At the GGA-PBEsol level, copper germanium telluride [Imm2] (remark: without LO-TO splitting) shows a maximum zone-center phonon frequency (no LO-TO splitting) of 217 1/cm.

According to PET-MAD-S 1.6 (machine-learned potential), WZnBa2S6 [Fm-3m] (remark: without LO-TO splitting) has a maximum zone-center phonon frequency (no LO-TO splitting) of 460 1/cm.

At the GGA-PBEsol level, Sr3YAl8 [P3m1] (remark: without LO-TO splitting) shows a maximum zone-center phonon frequency (no LO-TO splitting) of 302 1/cm.

According to r2SCAN+rVV10, SnB2O3H2 [P31m] (on the lattice of SnB2O3F2) (remark: without LO-TO splitting) has a maximum zone-center phonon frequency (no LO-TO splitting) of 2316 1/cm.

According to GGA-PBEsol, CoV6Se2 [P-62m] (remark: without LO-TO splitting) has a maximum zone-center phonon frequency (no LO-TO splitting) of 334 1/cm.

At the r2SCAN meta-GGA level, AlB2P2As [I-4m2] (+1.5% biaxial strain in the (100) plane) (remark: without LO-TO splitting) shows a maximum zone-center phonon frequency (no LO-TO splitting) of 687 1/cm.

At the SevenNet-0+D3(BJ) (machine-learned potential) level, Y2LuN3 [Imm2] (remark: without LO-TO splitting) shows a maximum zone-center phonon frequency (no LO-TO splitting) of 574 1/cm.

According to GGA-PBEsol, AuV2 [C2/m] (remark: without LO-TO splitting) has a maximum zone-center phonon frequency (no LO-TO splitting) of 309 1/cm.

At the HSE06 hybrid DFT level, ZnHg2MgTe4 [P3m1] (remark: without LO-TO splitting) shows a maximum zone-center phonon frequency (no LO-TO splitting) of 261 1/cm.

At the r2SCAN meta-GGA level, Sr5SSe4 [I4/mmm] (remark: without LO-TO splitting) shows a maximum zone-center phonon frequency (no LO-TO splitting) of 234 1/cm.

According to SOGGA, ZnAgZr2 [P4/mmm] (remark: without LO-TO splitting) has a maximum zone-center phonon frequency (no LO-TO splitting) of 194 1/cm.

At the r2SCAN+D4 level, In3Al2P5 [I-4m2] (+2% biaxial strain in the (001) plane) (remark: without LO-TO splitting) shows a maximum zone-center phonon frequency (no LO-TO splitting) of 419 1/cm.

At the GGA-PBEsol level, W2ZrTa3 [P4/mmm] (uniaxial [001] strain of +1%) (remark: without LO-TO splitting) shows a maximum zone-center phonon frequency (no LO-TO splitting) of 184 1/cm.

At the MACE-MPA-0 (machine-learned potential) level, SnCsFBr2 [P2_1/m] (6 GPa) (remark: without LO-TO splitting) shows a maximum zone-center phonon frequency (no LO-TO splitting) of 426 1/cm.

At the r2SCAN meta-GGA level, AuNCO [Cmcm] (remark: without LO-TO splitting) shows a maximum zone-center phonon frequency (no LO-TO splitting) of 2195 1/cm.

According to PET-MAD-S 1.6 (machine-learned potential), Ca2SnS3 [P-3m1] (remark: without LO-TO splitting) has a maximum zone-center phonon frequency (no LO-TO splitting) of 313 1/cm.